Simulation summary

With r²SCAN, we obtain for NaAmBO3 (space group C2/m) a site moments (Am) of 6.32 μB.
Calculations on CrFe3Ir12 (space group P4/mmm) with r²SCAN yield a site moments (Cr) of -2.18 μB.
With r²SCAN, we obtain for Ti$_5$FeZn$_4$ (space group P4/mmm, no. 123) a site moments (Fe) of 1.63 μB.
Calculations on ScZrAu2Zn2 (space group P-3m1) with r²SCAN yield a site moments (Sc) of 0.20 μB and a site moments (Zr) of 0.35 μB.
Calculations on Co$_2$RuTa$_4$Se$_{12}$ (space group C2/m, no. 12) with r2SCAN+rVV10 yield a site moments (Ru) of 1.01 μB.
With r²SCAN, we obtain for BaAg$_2$MnS$_4$ (space group I222, no. 23) a site moments (Ag) of -0.07 μB, a site moments (Mn) of 3.33 μB and a site moments (S) of -0.08 μB.
With r2SCAN+rVV10, we obtain for Fr2KPuBr6 (space group Fm-3m) a site moments (Pu) of 4.78 μB.
With r2SCAN+U, we obtain for VBO$_3$ (space group P2$_1$/m, no. 11) a site moments (V) of 1.57 μB.
Calculations on V$_6$NiSi (space group Pm$\bar{3}$, no. 200) with r²SCAN yield a site moments (V) of 0.30 μB and a site moments (Ni) of 0.37 μB.
Calculations on Ag3Cd4F12 (space group Im-3) with r²SCAN yield a site moments (Ag) of 0.22 μB.
With r2SCAN+rVV10, we obtain for LiMn$_3$Se$_2$S$_4$ (space group P$\bar{3}$m1, no. 164) a site moments (Se) of -0.16 μB.
Calculations on AmO2(H2AsO4)2·H2O (space group C2/c) with r2SCAN+rVV10 yield a site moments (Am) of 2.55 μB.